rutile TiO2/SiO2 (100) superlattice, m = 5 and n = 1 cation layers, stress σ = 0, SG P2/m, parent rutile basis | DFT (LDA) (remark: the same calculation in PBEsol on the r2SCAN+rVV10 structure missed its lab check) | optical dielectric constant along the a axis: 6.52 | ε∞ along b: 6.56 | optical dielectric constant along the c axis: 8.14
a (110) superlattice of rutile TiO2 and SiO2, 3 and 1 cation planes in turn, stress-free, space group Pmma, the ideal rutile cell's axes a ≤ b | PBEsol on r²SCAN+rVV10 geometries (remark: this method missed its lab check; functionals give different space groups) | optical dielectric constant along the a axis: 6.31 | ε∞ along b: 6.31 | optical dielectric constant along the c axis: 7.72
perovskite SrTiO3 with 7 Ti replaced by Hf in a supercell of 8 formula units, one quasi-random supercell, stress: none, space group: P-1, pseudocubic axes: a ≤ b ≤ c | DFT (PBEsol) (remark: the same calculation in PBEsol on the r2SCAN+rVV10 structure missed its lab check) | optical dielectric constant along the a axis: 4.62 | ε∞ along b: 4.64 | optical dielectric constant along the c axis: 4.65
Al-substituted rutile TiO2 (8-f.u. supercell, 2 Al_Ti, 1 oxygen vacancy), SG Cm, 1 SQS cell, unstressed, ideal-rutile axes a ≤ b | PBEsol on r²SCAN+rVV10 geometries (remark: this method missed its lab check) | optical dielectric constant along the a axis: 5.76 | ε∞ along b: 5.76 | optical dielectric constant along the c axis: 6.33
Al-substituted rutile TiO2 (8-f.u. supercell, 2 Al_Ti, 1 oxygen vacancy), lowest-energy configuration found, (101) film coherently strained to SnO2, space group P1, ideal rutile axes | PBEsol on r²SCAN+rVV10 geometries (remark: this method missed its lab check) | optical dielectric constant along the a axis: 5.07 | ε∞ along b: 5.13 | optical dielectric constant along the c axis: 6.29
Be-doped rock-salt MgO (4 Be replacing Mg in 16 formula units), (111) epilayer with -1% biaxial strain, single SQS realization, P1 symmetry, pseudocubic lattice constants a ≤ b ≤ c | DFT (PBEsol) (remark: the same calculation in PBEsol on the r2SCAN+rVV10 structure missed its lab check; for one orientation of the dopants) | optical dielectric constant along the a axis: 3.19 | ε∞ along b: 3.19 | optical dielectric constant along the c axis: 3.18
Al-substituted rutile TiO2 (16-f.u. supercell, 2 Al_Ti, 1 oxygen vacancy), most stable configuration found, (110)-oriented film coherently strained on RuO2, Cm symmetry, ideal rutile axes with a ≤ b | PBEsol on r²SCAN+rVV10 geometries (remark: this method missed its lab check; the rutile cell can't hold a distortion that may lower it; for one orientation of the dopants) | optical dielectric constant along the a axis: 6.36 | ε∞ along b: 6.36 | optical dielectric constant along the c axis: 7.10
Ruddlesden-Popper phase Sr3Ti2O7 with 4 Ca substituted for Sr in a cell of 2 formula units, lowest arrangement found, stress-free, space group Cmc21, the ideal Ruddlesden-Popper cell's axes a ≤ b | PBEsol on r²SCAN+rVV10 geometries (remark: this method missed its lab check) | optical dielectric constant along the a axis: 5.53 | ε∞ along b: 5.53 | optical dielectric constant along the c axis: 5.30
rutile TiO2 with 1 Al for Ti and 1 F for O in 8 formula units, lowest arrangement found, (110) film clamped to the lattice of MoO2, space group P1, the ideal rutile cell's axes a ≤ b | DFT (PBEsol) (remark: the same calculation in PBEsol on the r2SCAN+rVV10 structure missed its lab check) | optical dielectric constant along the a axis: 5.69 | ε∞ along b: 5.64 | optical dielectric constant along the c axis: 7.05
La-substituted rutile TiO2 (8-f.u. supercell, 2 La_Ti, 1 oxygen vacancy), lowest-energy configuration found, (001) film under -2% biaxial strain, space group P1, ideal rutile axes with a ≤ b | DFT (LDA) (remark: the same calculation in PBEsol on the r2SCAN+rVV10 structure missed its lab check; the rutile cell is partly reconstructed) | optical dielectric constant along the a axis: 5.04 | ε∞ along b: 5.14 | optical dielectric constant along the c axis: 5.49
rutile TiO2 supercell (8 formula units) with 1 Hf substituting for Ti, P-1 film in (101) orientation, in-plane lattice locked to RuO2, ideal rutile coordinate system | DFT (PBEsol) (remark: the same calculation in PBEsol on the r2SCAN+rVV10 structure missed its lab check; for one orientation of the dopants) | optical dielectric constant along the a axis: 7.05 | ε∞ along b: 6.80 | optical dielectric constant along the c axis: 8.07
(Ga, Cl) co-doped rutile TiO2 with 2 Ga replacing Ti and 2 Cl replacing O in 8 formula units, lowest-energy configuration found, relaxed to zero stress, space group Cm, parent rutile axes with a ≤ b | PBEsol on r²SCAN+rVV10 geometries (remark: this method missed its lab check) | optical dielectric constant along the a axis: 5.52 | ε∞ along b: 5.52 | optical dielectric constant along the c axis: 6.64